Mn4FeGe [C2/m] | r2SCAN | average surface energy γ_avg of the Wulff particle 1.607 J m-2 | Wulff shape flatness 1.09 | elongation of the equilibrium crystal shape 1.07 | formation energy ΔE_f for a 5 nm crystallite 0.089 eV/atom
Zr3Sb [I-4] | r2SCAN | magnetic moment 0.0 μB per atom
Li2Ni2N [P4/mmm] | r2SCAN | ΔH_f -0.3 eV/atom
La2MgAl7(111) slab [P-4m2] | r2SCAN+rVV10 | electron work function 3.9 eV
YPd8Au2(112) slab [C2/m] | r2SCAN | electron work function 4.8 eV
Ti6Ge5(011) slab [Ibam] | PBEsol | surface energy 1.9 J m-2
La2B4O9 [P-1] | r2SCAN | ΔH_f -3.1 eV/atom
CaGeBr4 [R-3m] | HSE06+D3 | volume per atom 30 Å³ per atom
Pd4Au3Pb [I4/mmm] | r2SCAN | ΔH_f -0.2 eV/atom
Ho2PSe(102) slab [Pmmn] | r2SCAN | electron work function 2.8 eV
Na2Zn2S3(10-2) slab [P2_1/c] | r2SCAN | valence band maximum below the vacuum level 4.9 eV
CdAlSbTe [R3m], against: CdTe | G₀W₀@r2SCAN | calculated G0W0 band gap 2.00 eV
NaScTe2(10-14) slab [R-3m] | r2SCAN | E_ad of O using r²SCAN 0.618 eV | ΔE_OOH* (r2SCAN) 3.48 eV | E_ads(O) − E_ads(OOH) (r²SCAN) -2.87 eV
SrTi2O5 [Cmcm], vanadium-on-strontium substitution | the study of a defect in HSE06 (with r2SCAN's lattice and size correction) | distance of the deepest charge transition level from the closer band edge, calculated with HSE06 1.97 eV
ordered CuIn0.5Al0.5Se1.5S0.5 [P1] | r2SCAN | formation energy of the most stable exchange antisite pair 0.04 eV
SrCaTiNbO6 [F-43m] | r2SCAN+rVV10 | shear modulus of elasticity 101 GPa | elastic modulus (E) 256 GPa